Calculated properties

| Formula | Symmetry | Case | Functional | Result | measured |
|---|---|---|---|---|---|
| tetragonal Ba1 Be1 Cl4 | I-4 | - | r²SCAN+rVV10 | density 3.44 g/cm^3; E_coh 4.26 eV per atom | - |
| cubic Ge1 Mn1 Mo1 | F-43m | - | DFT-r2SCAN | density 7.99 g/cm^3; E_compound − E_competing phases 224 meV/atom; E_coh 4.20 eV per atom; density of states at the Fermi level 0.32 per eV per atom | - |
| hexagonal B1 Be1 La1 | P-6m2 | - | DFT-r2SCAN | density 5.31 g/cm^3; density of states at the Fermi level 0.75 per eV per atom | - |
| K3Nb3MoO12 | R3m | - | DFT-r2SCAN | density 4.49 g/cm^3; E_coh 5.85 eV per atom | - |
| VCr2AlC2 | P63/mmc | - | DFT-r2SCAN | density 5.27 g/cm^3; E_compound − E_competing phases -14 meV/atom; E_coh 5.38 eV per atom; density of states at the Fermi level 0.48 per eV per atom | - |
| BaMg2RhH8 | Pmmm | - | DFT-r2SCAN | density 3.60 g/cm^3; E_compound − E_competing phases 35 meV/atom; E_coh 2.89 eV per atom; density of states at the Fermi level 0.13 per eV per atom | - |
| tetragonal Hg1 Mg3 Pd2 | P4/mmm | - | DFT-r2SCAN | density 7.80 g/cm^3; E_compound − E_competing phases 2 meV/atom; E_coh 2.86 eV per atom; density of states at the Fermi level 0.32 per eV per atom | - |
| monoclinic Hf1 Pb1 S4 Tl2 | C2/c | - | r²SCAN+rVV10 | density 7.59 g/cm^3; E_compound − E_competing phases -9 meV/atom; E_coh 4.41 eV per atom | - |
| trigonal Mo1 Se1 Te1 | P-3m1 | - | r²SCAN+D4 | density 7.20 g/cm^3; E_compound − E_competing phases 29 meV/atom | - |
| orthorhombic F2 Hg1 Li2 O1 | Cmc21 | - | DFT-r2SCAN | density 5.57 g/cm^3; E_compound − E_competing phases 113 meV/atom; E_coh 3.50 eV per atom | - |
| cubic Be4 Pd1 Zn1 | F-43m | - | DFT-r2SCAN | density 5.93 g/cm^3; E_compound − E_competing phases -12 meV/atom; E_coh 3.78 eV per atom; density of states at the Fermi level 0.15 per eV per atom | - |
| monoclinic Mo2 O15 Te2 W1 | Cc | no spin | DFT-r2SCAN | density 5.89 g/cm^3; E_coh 4.93 eV per atom | - |
| KC8 | Pmmm | - | DFT-r2SCAN | density 1.99 g/cm^3; E_coh 6.91 eV per atom; density of states at the Fermi level 0.249 per eV per atom | - |
| monoclinic In1 K2 Sb2 | C2/m | - | r²SCAN+rVV10 | density 3.66 g/cm^3; E_compound − E_competing phases 62 meV/atom; E_coh 2.49 eV per atom | - |
| CsAu3Te2 | P-3m1 | - | r²SCAN+rVV10 | density 8.14 g/cm^3; E_compound − E_competing phases 40 meV/atom; E_coh 3.25 eV per atom | - |
| C54 titanium disilicide | - | - | DFT-r2SCAN | density 4.12 g/cm^3; E_compound − E_competing phases 23 meV/atom; E_coh 5.20 eV per atom; density of states at the Fermi level 0.35 per eV per atom | density = 4.13 g/cm³ (pycnometry) |
| rhombohedral As3 Na1 O12 Sn2 | R-3 | - | r²SCAN+rVV10 | density 4.45 g/cm^3; E_compound − E_competing phases 0 meV/atom; E_coh 4.49 eV per atom | - |
| PdBi | Cm | - | DFT-r2SCAN | density 12.21 g/cm^3; E_compound − E_competing phases 42 meV/atom; E_coh 3.45 eV per atom; density of states at the Fermi level 0.42 per eV per atom | PdBi (sobolevskite, P63/mmc): density = 11.88 g/cm³ (X-ray density) |
| Mg3CuAl3Si2 | P-62m | - | DFT-r2SCAN | density 3.01 g/cm^3; E_compound − E_competing phases 37 meV/atom; E_coh 3.37 eV per atom; density of states at the Fermi level 0.29 per eV per atom | - |
| cubic In1 Li1 Pd1 Zn1 | F-43m | - | DFT-r2SCAN | density 7.79 g/cm^3; E_compound − E_competing phases 8 meV/atom; E_coh 2.87 eV per atom; density of states at the Fermi level 0.27 per eV per atom | - |
| orthorhombic Br1 I1 Ir2 Te2 | Pmm2 | - | r²SCAN+rVV10 | density 8.69 g/cm^3; E_compound − E_competing phases 36 meV/atom; E_coh 4.12 eV per atom; density of states at the Fermi level 0.09 per eV per atom | - |
| trigonal Ba1 Nb1 O6 Ta1 | P-3 | - | DFT-PBEsol | density 6.09 g/cm^3 | - |
| Na2RhH3 | Immm | - | r²SCAN+rVV10 | density 3.70 g/cm^3; E_coh 2.80 eV per atom; density of states at the Fermi level 0.133 per eV per atom | - |
| tetragonal Au3 Cd2 Nb2 | I4/mmm | - | r²SCAN+rVV10 | density 12.98 g/cm^3; E_compound − E_competing phases 104 meV/atom; E_coh 4.05 eV per atom; density of states at the Fermi level 0.65 per eV per atom | - |
| tetragonal Br6 Te1 Tl2 | P4/mnc | - | r²SCAN+rVV10 | density 5.79 g/cm^3; E_compound − E_competing phases -37 meV/atom; E_coh 2.47 eV per atom | - |
| triclinic Ge1 Rb1 S5 Ta1 | P-1 | - | r²SCAN+rVV10 | density 4.19 g/cm^3; E_compound − E_competing phases -19 meV/atom; E_coh 4.58 eV per atom | Ge1 Rb1 S5 Ta1 (triclinic): density = 4.149 g/cm³ (calculated from X-ray cell) |
| tetragonal As2 K1 Ni2 | I4/mmm | - | r²SCAN+rVV10 | density 5.21 g/cm^3; E_coh 3.80 eV per atom; density of states at the Fermi level 0.557 per eV per atom | - |
| tetragonal Nb2O5 (niobium(V) oxide) | I-4 | - | DFT-r2SCAN | density 4.58 g/cm^3; E_compound − E_competing phases 6 meV/atom; E_coh 6.75 eV per atom | Nb2O5 (phase not stated): density = 4.55 g/cm³, cohesive energy = 6.79 eV per atom |
| hexagonal La2 S1 Sn1 | P63/mmc | - | r²SCAN+rVV10 | density 5.96 g/cm^3; E_compound − E_competing phases 181 meV/atom; E_coh 5.27 eV per atom; density of states at the Fermi level 0.88 per eV per atom | - |
| WOCl2 | C2/m | - | r²SCAN+rVV10 | density 5.94 g/cm^3; E_compound − E_competing phases -17 meV/atom; E_coh 4.99 eV per atom; density of states at the Fermi level 0.26 per eV per atom | WOCl2 (monoclinic): density = 5.92 g/cm³ |
| tetragonal As1 Li1 Sb1 Y1 | P4/nmm | - | DFT-r2SCAN | density 5.54 g/cm^3; E_compound − E_competing phases 127 meV/atom; E_coh 3.81 eV per atom; density of states at the Fermi level 0.07 per eV per atom | - |
| NaCuS | P63/mmc | - | DFT-r2SCAN | density 3.71 g/cm^3; E_compound − E_competing phases 12 meV/atom; E_coh 3.44 eV per atom | - |